DFT results

Within r2SCAN with HSE06 band edges, a Li_Ca center in Ca(SCN)2 (No. 15) (remark: further charges may be stable) is found to have a zero-phonon energy for electron capture at a centre of charge 0 of 3.56 eV, a relaxation energy for electron capture in charge state 0 of 0.91 eV, a mean phonon energy of the q → q − 1 electron-capture transition with q = 0 of 53 meV, a lower bound on the electron–phonon coupling strength (Huang–Rhys S) for electron capture at defect charge 0 of 17.1, a classical barrier for electron capture by multiphonon emission at a center of charge 0 of 1.94 eV and a luminescence peak if a centre of charge 0 captures an electron radiatively of 2.66 eV.

An O_i center in Sr2In2O5 (No. 12) (in the growth that favours it most) was studied in r2SCAN with HSE06 band edges, where its ΔH_f (E_F = E_VBM + E_g/2) equals 1.97 eV.